{"compound": "La2Sc2Si2O", "space_group": "#139", "method": "r²SCAN", "density [g/cm³]": 4.82, "energy above competing phases [meV/atom]": -80, "cohesive energy [eV/atom]": 5.58, "states at Fermi level [per eV per atom]": 0.41}
{"compound": "SrMg2Pd", "space_group": "Cmcm", "method": "r²SCAN", "density [g/cm³]": 3.98, "energy above competing phases [meV/atom]": -16, "cohesive energy [eV/atom]": 2.78, "states at Fermi level [per eV per atom]": 0.60}
{"compound": "Fe-Co-Al compound FeCo4Al3", "space_group": "#229", "method": "r²SCAN", "density [g/cm³]": 6.85, "energy above competing phases [meV/atom]": 36, "cohesive energy [eV/atom]": 4.72, "states at Fermi level [per eV per atom]": 0.37}
{"compound": "Sr2La2O5 (strontium lanthanum oxide)", "space_group": "#15", "method": "r²SCAN", "density [g/cm³]": 5.62, "energy above competing phases [meV/atom]": 57, "cohesive energy [eV/atom]": 6.16}
{"compound": "Y6TaO12 (yttrium tantalum oxide)", "space_group": "#148", "method": "r²SCAN", "density [g/cm³]": 5.85, "energy above competing phases [meV/atom]": 25, "cohesive energy [eV/atom]": 7.17, "states at Fermi level [per eV per atom]": 0.45}
{"compound": "hafnium monoxide", "space_group": "#225", "method": "r²SCAN", "density [g/cm³]": 13.70, "cohesive energy [eV/atom]": 6.71, "states at Fermi level [per eV per atom]": 0.447}
{"compound": "YTa44B90 (yttrium tantalum boride)", "space_group": "#12", "method": "r²SCAN", "density [g/cm³]": 12.12, "energy above competing phases [meV/atom]": 66, "cohesive energy [eV/atom]": 7.43, "states at Fermi level [per eV per atom]": 0.29}
{"compound": "Ba-Pt-Sn compound Ba2PtSn6", "space_group": "#164", "method": "r²SCAN", "density [g/cm³]": 7.46, "energy above competing phases [meV/atom]": 62, "cohesive energy [eV/atom]": 3.83, "states at Fermi level [per eV per atom]": 0.38}
{"compound": "Hf-Cu-Zn compound HfCu2Zn", "space_group": "#225", "method": "r²SCAN", "density [g/cm³]": 10.76, "cohesive energy [eV/atom]": 4.12, "states at Fermi level [per eV per atom]": 0.314}
{"compound": "BeGeN2", "space_group": "#33", "method": "r²SCAN", "density [g/cm³]": 4.96, "energy above competing phases [meV/atom]": -161, "cohesive energy [eV/atom]": 5.08}
{"compound": "Li8Ta7VO24 (lithium tantalum vanadium oxide)", "space_group": "#1", "method": "r²SCAN", "density [g/cm³]": 7.19, "energy above competing phases [meV/atom]": 128, "cohesive energy [eV/atom]": 6.30}
{"compound": "TlLu7Y8O16(O2)8", "space_group": "#8", "method": "r²SCAN", "density [g/cm³]": 7.30, "energy above competing phases [meV/atom]": 26, "cohesive energy [eV/atom]": 6.30}